Crystal; Case; Method; Remark; Bond dissociation energy at 0 K [eV]
the gas-phase dissociation MoO2Cl(OtBu) → MoO2(OtBu) + Cl; -; r2SCAN-D4//ωB97X-D3(BJ); not checked against measurements; 4.48
the gas-phase dissociation SeO2(OH)2 → SeO(OH)2 + O; -; ωB97M-V//ωB97X-D3(BJ); not checked against measurements; 2.39
gas-phase dissociation Si(NMe2)(OEt) → Si(OEt) + NMe2; -; B2GP-PLYP-D3(BJ)//ωB97X-D3(BJ); not checked against measurements; 3.95
the gas-phase dissociation IrF(NH2) → IrF + NH2; -; r2SCAN-D4//ωB97X-D3(BJ); "not checked against measurements; includes a large, rough spin-orbit shift; a ground state's spin is unsure"; 3.80
H atom loss from gaseous AcOH to form OAc; parent molecule: acetic acid; ωB97M-V//ωB97X-D3(BJ); not checked against measurements; 4.67
gas-phase dissociation Mo(C2Me2)(CO)4 → Mo(C2Me2)(CO)3 + CO; C2Me2: 2-butyne; ωB97M-V//ωB97X-D3(BJ); not checked against measurements; 1.59
gas-phase dissociation CH2=CMeCOOMe → CH3OC(O)CCH2 + CH3; parent molecule: methyl methacrylate; PBE0-D3(BJ)//ωB97X-D3(BJ); not checked against measurements; 4.23
O atom loss from gaseous SiH3OO to form SiH3O; parent molecule: silylperoxyl radical; B2GP-PLYP-D3(BJ)//ωB97X-D3(BJ); not checked against measurements; 2.52